First-principles data

We ran PET-OMat-S (machine-learned potential) on T′-Pr2CuO4 (biaxial ε∥ = +2.4%, (001) plane) and found that its elastic strain energy is 15.78 meV per atom and its ⟨σ∥⟩ (tension positive) is 7.145 GPa.

We ran MACE-MPA-0 (machine-learned potential) on a 2D form of CrCl3 (in-plane strain: +1%, biaxial) and found that its elastic strain energy is 1.255 meV per atom and its average in-plane stress (tensile positive) is 0.473 N/m.

When Li4AgF5 [R-3m] (+2% biaxial strain in the (0001) plane) is calculated with PET-MAD-S 1.6 (machine-learned potential), the elastic strain energy is 3.488 meV per atom and the ⟨σ∥⟩ (tension positive) is 2.924 GPa.

We ran r²SCAN on Ca3WO6 [R-3] (-2% biaxial strain in the (0001) plane) and found that its elastic strain energy is 6.899 meV per atom and its ⟨σ∥⟩ (tension positive) is -3.781 GPa.